First-principles data

[r2SCAN molecular dynamics] Mo(110) with 0.5 ML O in threefold hollows, (2×1), one impact of a neutral 25 eV Ar atom, incident along the normal, aimed at a point 0.1 Å from the middle of the widest gap between the top atoms, on a line that passes 1.57 Å from Mo 0.1 Å below the top and 1.60 Å from Mo 0.1 Å below the top, slab at 0 K, depths below the host's highest atom, negative above it (remark: one trajectory, not a mean): gain in potential energy (at 35.7 fs) = 16.14 eV, gain in potential energy (at 68 fs) = 14.61 eV, gain in potential energy (at 119 fs) = 17.31 eV, gain in potential energy (at 137 fs) = 16.77 eV, gain in potential energy (at 155 fs) = 14.79 eV, gain in potential energy (at 191 fs) = 9.06 eV